DFT results

ordered Ba₀.₅Ca₀.₅ in P6₃/mmc, on the lattice of BaSr by DFT-r2SCAN => mean density of states in a window of roughly ±0.2 eV centred on E_F 1.464 states/eV per atom, Fermi-surface average of v_F 2.577 10⁵ m/s, orientationally averaged unscreened plasma frequency 2.294 eV, Drude plasma frequency for light polarized in the basal plane 2.525 eV, unscreened plasma frequency along c 1.742 eV, orientationally averaged ρλ figure of merit 30.51 10⁻¹⁶ Ω m²